Simulation summary

Calculations on a Ti atom (in C6H16N2Ti; bonded to 2 N, and to 2 O of the surface) of the adsorbed product of the step O-H* + O-Ti(NEtMe)3* → (O)2Ti(NEtMe)2* + HNEtMe (earlier: Ti(NEtMe)4 binds at O-H and loses NEtMe as HNEtMe) on hydroxyl-covered anatase TiO2(001) with a terminal OH density of 4.7 × 10¹⁴ cm⁻² (coverage 0.78 per nm²) with HSE06 ΔSCF on r2SCAN+rVV10 geometries (remark: its lab check passed, but had no case like this; the real surface's full reconstruction is left out; its calibration, in a metal, may not carry over; the product may have lower forms; less sure for a transition metal in a compound) yield a binding energy Eb of the titanium 2p3/2 level with respect to the vacuum level of the surface without adsorbates (calibrated to one measured line) of 461.83 eV.